Simulation summary

(110) twin boundary in monoclinic HfO$_2$ with Ti substituted on a Hf site, charge 0, one solute atom per 1.15 nm² by hybrid DFT (HSE06) (remark: not checked against measurements) → segregation energy from a substitutional site in bulk HfO2 (negative if bound) (most stable site) -0.38 eV
F-terminated α-quartz SiO$_2$(0001) (9.7 F/nm²), etch step (*O)2SiF2 + H(g) → (*O)SiHF2 + *O• (H• breaking the Si-O back bond, from the Si side), 1.44 nm² cell by HSE06-D3(BJ)//r2SCAN+rVV10 (remark: this method missed its lab check on barriers; a lower path may exist; semilocal DFT tends to lower or remove radicals' barriers) → activation barrier (from the adsorbed state) 2.48 eV, transition-state energy (relative to the separated reactants) 2.46 eV, reverse barrier 0.52 eV, overall barrier (largest rise from any state to a later one) 2.48 eV
gaseous NbCl5(NCMe), name: (acetonitrile)pentachloroniobium by B2GP-PLYP-D3(BJ)//ωB97X-D3(BJ) (remark: not checked against measurements) → vertical ionization energy 10.14 eV, adiabatic ionization energy 9.29 eV, vertical electron affinity 2.15 eV, anion vertical detachment energy (the anion is in loosely held pieces) 3.60 eV
reaction Ru(CH2CHCH2)2(cod)* → Ru(CH2CHCH2)(CH2CHCH)(cod)* + H* on Ru(0001) precovered with 10.1 H per nm², 1.59 nm² cell, cod: 1,5-cyclooctadiene by rev-vdW-DF2 (remark: this method missed its lab check on clean surfaces' barriers; the search may have missed a lower arrangement of the layer; the barrier may be too low, as DFT didn't follow the whole path; any barrier to entering the layer is left out) → energy of the transition state relative to the gas-phase reactant -0.96 eV
cubic (zinc-blende) ZnS(110) with H$_2$S adsorbed two-thirds molecularly and one-third dissociatively as SH and H, at one molecule per surface Zn site, band of the S-H stretch of hydrogen-bonded SH2 bonded to Zn (the lower in wavenumber of 2 such; one mode per cell) at the reacting site before the step S-H* + HfCl4 → S-HfCl3* + HCl, 1.2 nm² cell by DFT (PBEsol) (remark: not checked against measurements) → infrared intensity (per cell, field normal to the surface) 0.5 km/mol
CdTe (space group F-43m) doped with 4.5×10²⁰ cm⁻³ Cu occupying 3.12% of the Cd sublattice, periodic array of neutral dopants, at the undoped r2SCAN+rVV10 lattice, no spin-orbit coupling by TASK on r2SCAN geometries (remark: not checked against measurements) → Fermi level below the valence band edge 0.087 eV, Fermi level below the conduction band edge 1.955 eV
HCOOH adsorbate on Rh(211) precovered with ethylcyclopentadienyl at an areal density of 1.7 nm⁻², 1.78 nm² cell by rev-vdW-DF2 → shortest bond from adsorbate O to surface Rh 2.15 Å, longest O-C bond length within the adsorbate 1.31 Å, C-H bond length within the adsorbate 1.10 Å, O-H bond length within the adsorbate 1.03 Å
Ta(NMe2)5 adsorbed on hydroxylated β-Ga2O3(010), with 5.8 terminal OH and 5.8 bridging OH per nm², coverage 0.73 per nm², intact by r2SCAN+rVV10 → net Bader charge on the adsorbate 0.07 e, vacuum level shift on adsorption -0.50 eV
antimonselite (Sb$_2$Se$_3$), nitrogen interstitial defect (N$_{\mathrm{i}}$) by DD-RSH-CAM (remark: a lower state may be missing; a further charge may be stable; this method missed its lab check) → highest stable charge 3 e, lowest stable charge -3 e
hydroxylated hexagonal La$_2$O$_3$(0001) (10.0 OH/nm²), surface O atom (bonded to H and 2 La; 0.1 Å above the adsorbate-free surface's top heavy atom) beside reacted HCOOH (split into CHO2 (on La) and H (on O)), coverage 0.83 per nm² by r2SCAN ΔSCF on r2SCAN+rVV10 geometries (remark: its lab check passed, but had no case like this; one of several forms of this termination; the surface is metastable, as it has a lower form; the substrate's O line converged slowly; other products may be lower) → initial-state part of the O 1s shift (relative to the substrate's own line) 0.55 eV
interstitial C at the asymmetric 35.4° grain boundary (1 -4 1)/(-11 -4 5) (Σ27) in fcc Ir, site ranked 47 of 148 from the most stable by a learned potential, 1.06 solute atoms per nm² by PBEsol with spin–orbit coupling + Landauer transport (remark: the same calculation in r2SCAN missed its lab check on pure metals' clean boundaries) → specific resistance added to the clean boundary's 0.059 fΩ m², specific resistance 0.708 fΩ m², mean electron reflection probability (incident from the (1 -4 1) grain) 57.9 %, mean electron reflection probability (incident from the (-11 -4 5) grain) 57.6 %, Landauer conductance per area 0.8161 ×10¹⁵ S/m²
rock salt ZnO with Co on 8.33% of the cation sites, stress-free, one quasi-random Zn44Co4O48 cell by DFT (r2SCAN) (remark: not checked against measurements) → lattice constant a 4.265 Å
arsenic dangling bond backed by two gallium atoms in the vicinity of the interface of Al$_2$O$_3$ with arsenic-terminated GaAs(001), 0.7 Å into the GaAs from interface 1, the upper As-terminated (001) face of GaAs against Al2O3, total charge 0, reaction: As-H → H in one of that atom's back bonds by DFT (r2SCAN) (remark: one path at one site in one model; the bonds that change differ from those named; the products have a lower arrangement; not checked against measurements) → reverse barrier 0.07 eV, reaction energy (final less initial state) 1.62 eV
Ga3AlP4 in P-43m, interstitial Mg, an ordered alloy by r2SCAN with HSE06 band edges (remark: a lower state may be missing) → transition level above valence band (+2/0) 1.78 eV, transition level below conduction band (+2/0) 0.50 eV
amorphous oxide with a metal composition of In:Ga:Zn = 1:4:1, Ga atom (bonded to 5 O; 3.28 Å from the defect) at an O vacancy holding one H (charge -1; as H on metal; the missing O was bonded to 1 In and 3 Ga; nearest metals Ga at 1.8 Å, Ga at 2.0 Å, In at 2.5 Å, Ga at 2.5 Å and Ga at 3.1 Å) by LAK on r2SCAN geometries (remark: such values missed their lab check; a learned potential made the glass; metals trap two of the electrons, and in HSE06 such forms are almost never as stable as charge +1) → quadrupole coupling C_Q of ⁷¹Ga 12.5 MHz
monoclinic ZrO2 in P21/c, N on O's site next to Sr on Zr's site, charge +2, spin 1/2, on the O site with 3 Zr at a mean 2.09 Å, about C1 symmetry, nucleus: Zr with 7 O at 2.01 to 2.32 Å and 1 N at 2.63 Å, 2.63 Å from the atom with the most spin by hybrid DFT (HSE06) → quadrupole coupling eQVzz/h of ⁹¹Zr 54.4 MHz, field-gradient asymmetry η 0.42, net spin on the atom (in its Voronoi cell) -0.001 electrons, net s spin on the atom (in its PAW sphere) 0.001 electrons, net d spin on the atom (in its PAW sphere) -0.002 electrons
2H-MoSe2 (P63/mmc) with Cl on 6.25% of the Se sites (2.0×10²¹ cm⁻³), bulk layered crystal, periodic array of neutral dopants, at the undoped r2SCAN+rVV10 lattice, site symmetry 3m, no spin-orbit coupling by LAK on r2SCAN+rVV10 geometries (remark: not checked against measurements; another form is close in energy, and other methods may prefer it; its carriers are neither clearly free nor bound) → magnetic moment per dopant 0.99 μB, magnetic moment on Cl 0.04 μB, magnetic moment on Cl's neighbors 1.29 μB
a Si dangling bond (backed by one Ge, one O and one Si) near the interface of SiO2 on Si0.5Ge0.5(001) strained to Si, 0.7 Å into the Si0.5Ge0.5 from interface 2, total charge 0, reaction: Si-H + H′2 → Si-H′ + HH′ by DFT (r2SCAN) (remark: one path at one site in one model; the reactants have a lower arrangement; the same calculation in HSE06 missed its lab check) → forward barrier 1.59 eV
gaseous Ru(EtCp)Me(CO)2, name: dicarbonyl(ethylcyclopentadienyl)(methyl)ruthenium by binary-encounter-Bethe (BEB) theory on Hartree-Fock orbitals with an ωB97M-V threshold (remark: not checked against measurements) → total electron-impact ionization cross section at 10 eV 0.590 Å², total electron-impact ionization cross section at 12 eV 1.62 Å²
gas-phase ligand exchange Pt(MeCp)(CH3)3 + SiH(CH3)3 → PtH(MeCp)(CH3)2 + Si(CH3)4 by PBE0-D3(BJ)//ωB97X-D3(BJ) (remark: not checked against measurements) → reaction enthalpy at 298 K -61.3 kJ/mol
ZrB$_2$ in P6/mmm, vacancy-assisted yttrium migration, on Zr's site, paired with a vacancy of Zr by PBEsol on r2SCAN geometries (remark: not checked against measurements; activation energies built on it missed their lab check) → migration barrier (within the (001) plane) 6.09 eV, upper bound on the migration barrier (in all three dimensions) 8.85 eV, top of the highest hop in which the guest moves (above the lowest guest-vacancy pair) 4.86 eV
sapphire (Al$_2$O$_3$), iridium interstitial defect (Ir$_{\mathrm{i}}$), charge +2, spin 1/2, about Ci symmetry by DD-PBE0 on HSE06 geometries → net spin on all the Al atoms -0.01 electrons, net spin on all the Ir atoms 0.68 electrons, net spin on all the O atoms 0.33 electrons
PdSi in Pnma, cleavage on the (100) plane, MnP-type structure, axes b < a < c, cut between atomic planes 0.83 Å apart, with Si outermost on both sides by RPBE on rescaled r2SCAN geometries (remark: not checked against measurements) → rigid work of separation (both faces together, unrelaxed) 2.80 J/m², peak traction (in rigid separation, estimated at r2SCAN's peak opening) 21.8 GPa
an extra W atom in phosphosilicate glass with one P to eight Si, charge +2, Fermi level at mid-gap, mean over cells' lowest sites by DD-PBE0 on r2SCAN geometries (remark: not checked against measurements; the glass is a bond-switching model; this method may prefer other sites) → solution energy (against a free W atom) -2.26 eV
wurtzite GaN, defect pair of gallium-site lithium and gallium-site germanium (Li$_{\mathrm{Ga}}$–Ge$_{\mathrm{Ga}}$), net spin 2 μB at charge +1 and 1 μB at charge 0 by HISS (remark: from an extrapolated curve; such barriers missed their lab check, and real ones can be far lower) → classical capture barrier from the configuration-coordinate curves (electron capture at charge +1) 1.54 eV
clean Si(001)-2×1, gain peak (mostly the symmetric Ge-H stretch of GeH2 bonded to Ge) in the infrared difference spectrum (after less before, reacting groups only, field normal to the surface, 20 cm-1 line width) of the step Ge2H6(g) → Ge2H5* + H* (at neighbouring atoms of two dimers in one row (bare Si and bare Ge)), 2.4 nm² cell by r2SCAN+rVV10 (remark: not checked against measurements; the product may have lower forms) → infrared intensity gained (per cell, as that of one line of the same height) 36 km/mol
MFM capacitor at V = 0 (film: Pca21 Hf$_{0.5}$Zr$_{0.5}$O$_2$ (001), both electrodes: RuO$_2$ (100) with O termination), 8 cation planes thick, ordered alloy, rutile RuO2 strained to fit the film, abrupt single-domain model, polarization counted from cubic fluorite, with 1/2 O added and 1/2 H added for each outermost cation at its top interface, polarized away from the top interface, at the interface that the polarization points toward by r2SCAN+rVV10 (remark: not checked against measurements; the film became distorted at an interface; the film reconstructed here) → areal density of contacts from the film's Zr to the electrode's Ru 7.6 per nm², shortest length of contacts from the film's Zr to the electrode's Ru 2.96 Å, mean length of contacts from the film's Zr to the electrode's Ru 3.24 Å
amorphous oxide with a metal composition of In:Ga:Zn = 2:1:3, O atom (bonded to 1 In and 3 Zn; 2.38 Å from the defect) at an O vacancy (charge +2; the missing O was bonded to 1 Ga and 2 Zn; nearest metals Zn at 2.0 Å, Ga at 2.4 Å, Zn at 2.7 Å, Zn at 2.8 Å and Ga at 3.3 Å) by DFT (r2SCAN) (remark: not checked against measurements; a learned potential made the glass; includes a lasting rearrangement of the glass; without the cell's charged background, about 0.2 eV higher per unit of positive charge; with the core hole its sign may differ) → initial-state O 1s binding-energy shift (relative to its element's mean in the defect-free film) 0.47 eV, initial-state O 1s binding-energy shift (relative to the same atom without the defect) 0.55 eV
porous carbon-doped oxide (SiCOH) with a methyl-to-silicon ratio of 2:3 (Si$_{27}$C$_{18}$O$_{45}$H$_{54}$ supercell), reaction Si-CH3 + H2S → Si-SH + CH4 of one molecule with one Si-CH3 bond, at one 1.84 Å bond picked for a low product, with the attacked Si bonded to 3 O and 1 C, and the leaving C to 3 H and 1 Si at angles of 109°, 111° and 113° to the bond by PBE0-D3(BJ) on r2SCAN+rVV10 geometries (remark: not checked against measurements; the glass is a bond-switching model) → energy of the molecule beside the bond before it reacts (relative to the free gas and the empty glass) -0.39 eV
Y-for-W substitution in amorphous W$_{36}$Si$_{14}$N$_{50}$, mean over sites by DFT (r2SCAN) (remark: a learned potential made the glass) → Bader charge of Y 1.85 e, Bader volume of Y 13.2 Å³, magnetic moment of Y 0 μB, distance from Y to its nearest atom 2.19 Å
reaction HfCpNCl* + H* → HfCpN* + HCl* on Hf/N-terminated HfN(100) by harmonic transition-state theory on rev-vdW-DF2 (remark: this method missed its lab check on barriers; only an estimate, as no saddle converged; a reactant or product has no intact minimum) → log10 of the forward rate constant in s⁻¹ (200 °C, per site at unit coverages) -25.1, log10 of the forward rate constant in s⁻¹ (300 °C, per site at unit coverages) -18.5, log10 of the forward rate constant in s⁻¹ (400 °C, per site at unit coverages) -13.9
Si-rich a-SiN:H with 13 at.% H (Si$_{52}$N$_{56}$H$_{16}$ model), reaction Si-Si + HCl → Si-Cl + H-Si of one molecule with one Si-Si bond, at one 2.28 Å bond picked as typical, with the attacked Si bonded to 2 N and 2 Si, and the leaving Si to 2 N and 2 Si at angles of 86°, 102° and 119° to the bond by rev-vdW-DF2 on r2SCAN+rVV10 geometries (remark: the same calculation in r2SCAN+rVV10 missed its lab check on reaction energies; the glass is a bond-switching model; other bonds change too; the attacked bond doesn't fully break) → reaction energy (from the free gas and the empty glass, negative if favourable) 0.76 eV